Computed values

Formula	Space group	Theory	Result
O6SeSr2Te	P2_1/m, monoclinic	HSE06	computed band gap 4.0 eV
Al3CuLi2	P6_3/mmc, hexagonal	r2SCAN	width of the hyperbolic energy window 0.00 eV; chroma C* 1; CIELAB L* 84; CIE a* 1; color coordinate b* 1; smallest eigenvalue of the plasma frequency tensor 4.18 eV
monoclinic CuF2	P21/c	r2SCAN	magnetic moment per atom 0.0 μB per atom
rubidium lead trichloride (RbPbCl3)	R3c, rhombohedral	r2SCAN, of the electrons alone, at long wavelengths	optical birefringence 0.039; refractive index n 1.831